When the (010) surface of monoclinic Bi2Pb2Te5 (Cm) (slab thickness = 12.7 Å) is calculated with r²SCAN+rVV10 (remark: doubtful: it includes the strain energy of another functional's geometry), the surface energy σ is 0.28 J/m^2. We ran PET-OMAD-S (machine-learned potential) on the (010) surface of orthorhombic Zr4HfN5 (Immm) (slab thickness = 4.5 Å) and found that its surface energy σ is 1.46 J/m^2. When the (001) surface of Ir2Co3 (Immm) (19.4 Å film) is calculated with CHGNet 0.3.0 (machine-learned potential), the surface energy σ is 2.16 J/m^2. We ran PBE on the (110) surface of rock-salt NaBr (Fm-3m) (4.2 Å film) (remark: doubtful: it includes the strain energy of another functional's geometry) and found that its surface energy σ is 0.21 J/m^2. Measurements on NaBr (Fm-3m) find a surface energy of 0.178 J/m² ((001) face, extrapolated to 0 K, cleavage or contact angle). We ran MACE-MPA-0 (machine-learned potential) on the (001) surface of B1 YAs (slab thickness = 8.7 Å) and found that its surface energy σ is 0.75 J/m^2. When the (11-20) surface of trigonal ZnCuSSe (P3m1) (slab thickness = 5.7 Å) is calculated with PBE, the surface energy σ is 0.43 J/m^2. When the (11-20) surface of wurtzite InAs (P63mc) (8.7 Å film) is calculated with MACE-MPA-0+D3(BJ) (machine-learned potential), the surface energy σ is 0.61 J/m^2. Measurements on InAs (F-43m) find a surface energy of 0.43 J/m² (single crystal, (110) face, indentation). We ran PBE on the (001) surface of B27 FeB (slab thickness = 7.9 Å) (remark: doubtful: it includes the strain energy of another functional's geometry) and found that its surface energy σ is 2.78 J/m^2. We ran PBE on the (110) surface of orthorhombic NiPdV (Imm2) (slab thickness = 8.6 Å) and found that its surface energy σ is 1.96 J/m^2. We ran PBE on the (10-11) surface of hcp Cu (P63/mmc) (9.8 Å film) and found that its surface energy σ is 1.38 J/m^2. Measurements on Cu (Fm-3m) find a mean surface energy of 1.73 J/m² (at high temperature, in vacuum or inert gas, zero creep). When the (100) surface of monoclinic Zr5HfN6 (C2/m) (slab thickness = 6.9 Å) is calculated with PBE, the surface energy σ is 1.40 J/m^2. When the (11-20) surface of CuPt-ordered GaInSb2 (R3m) (slab thickness = 6.8 Å) is calculated with PET-OMat-S+D3(BJ) (machine-learned potential), the surface energy σ is 0.58 J/m^2.